First-principles data

[PBEsol] RhZn₇ [#225], neutral zinc vacancy (next to 2 Rh and 10 Zn), 32-atom cell: density of states within about 0.4 eV of the Fermi level = 0.360 states/eV per atom
[HSE12] Hf3S2SeTe3, neutral S vacancy in a sheet, 36-atom cell (remark: doubtful: the k-mesh, or the interpolation on it, may be too coarse): computed widest gap near the Fermi level = 0.741 eV, net spin moment of the cell = 0.000 μB, largest spin moment on one atom = 0.000 μB